Simulation summary

| crystal | space group | case | method | remark | result |
|---|---|---|---|---|---|
| wurtzite ZnO | P63mc | S on O's site next to a vacancy of O, charge +1, spin 1/2, about Cs symmetry | HSE06 | this charge is never the stable one | summed spin population Σρ(O) 0.30 electrons; summed spin population Σρ(S) 0.05 electrons; summed spin population Σρ(Zn) 0.66 electrons |
| monoclinic zirconium dioxide | - | Y(Zr)–Y(Zr), q = -1, S = 1/2, approximately C1 symmetry | PBEsol on HSE06 geometries | this charge is never the stable one | summed spin population Σρ(O) 1.04 electrons; summed spin population Σρ(Y) -0.01 electrons; summed spin population Σρ(Zr) -0.04 electrons |
| rutile titanium dioxide | P42/mnm, #136 | vanadium at the Ti position, Q = -1, S = 1, pseudo-D2h symmetry | PBEsol on HSE06 geometries | - | summed spin population Σρ(O) 0.06 electrons; summed spin population Σρ(Ti) 0.38 electrons; summed spin population Σρ(V) 1.56 electrons |
| zircon (ZrSiO4) | - | P(Si) defect, charge state 0, total spin 1/2, point group approx. Cs | DD-PBE0 on HSE06 geometries | this charge is never the stable one | summed spin population Σρ(O) 0.22 electrons; summed spin population Σρ(P) 0.01 electrons; summed spin population Σρ(Si) 0.02 electrons; summed spin population Σρ(Zr) 0.76 electrons |